Compound, Space group, System, Method, Computed lowest direct bandgap [eV]
tetragonal CsLi₂F₃, I4/mmm, -, GW (G₀W₀@HSE06), 11.79
cubic LiMgRhH₆, F4̄3m, -, TPSSh, 4.647
orthorhombic Ca₂Y₂AgAuTe₆, Amm2, under biaxial strain of +1% in the (001) plane, HSEsol, 1.521
orthorhombic CdHg₂Zn₂S₅, Imm2, -, DFT-PBEsol, 0.428
trigonal Ba₃P₂O₂Se₆, P3̄m1, in the unit cell of Ba₃P₂O₂S₆, DFT-HSE06, 1.623
CaCd2ZnTe4, I-4, -, DFT-PBEsol, 1.235
rhombohedral InAlPAs, R3m, -, LC-ωPBE, 6.946
trigonal AcScSO₆, P312, -, optB88-vdW, 2.459